formula; space group; system; theory; electron affinity [eV]
AgZnGaTe3; Cm; (010) surface, 4.3 Å film; HSE12; 3.03
CaSn₂Te₃ (10-10) surface; P-3m1; 11.6 Å thin film; r2SCAN+rVV10; 4.16